ScAuAg, (110)-cut slab, about 7 Å thick, with Pd for the outermost Ag by HISS → calculated band gap 0.00 eV
Fe<sub>2</sub>Co<sub>3</sub>Ge(10-10) [#164], 13.8 Å film by HISS → calculated band gap 0.00 eV
YCoAl2, (001) film, about 14 Å thick, with Si for the outermost Al by HISS → calculated band gap 0.00 eV
KCuTe(11-20) [#194], 8.8 Å film by PBEsol → calculated band gap 1.68 eV
Ni<sub>2</sub>B(001) [#62], 12.5 Å film by HSE06 → calculated band gap 0.00 eV [expt.: bulk Ni2B (I4/mcm): band gap = 0 eV (metallic, no gap)]
Pb3Sn2SeTe4 [Imm2], (010) surface, 12.6 Å film by PBEsol → calculated band gap 0.62 eV
Pt<sub>3</sub>Si(100) [#62], 13.8 Å film by optB88-vdW → calculated band gap 0.00 eV
CoPd<sub>5</sub>HfGe<sub>4</sub> [#38] by rMS-RPBEl → calculated band gap 0.00 eV